methylated amorphous SiO₂ as a model for SiOCH, with 2.8 Si–CH₃ nm⁻² and 1.4 OH nm⁻², inhibitor layer of methanesulfonic acid (bound by MeSO3H + OH* → CH3SO3* + H2O), 1.45 nm² cell by rev-vdW-DF2//r²SCAN+rVV10 (remark: r2SCAN+rVV10 missed its lab check on layers' densities and losses; another form might fill its gaps; one patch of a glass that a learned potential made; the slab may have a lower form) → reaction energy per additional molecule on increasing the coverage from 0 to 0.7 nm⁻² -0.20 eV, reaction energy per additional molecule on increasing the coverage from 0.7 to 1.4 nm⁻² 0.88 eV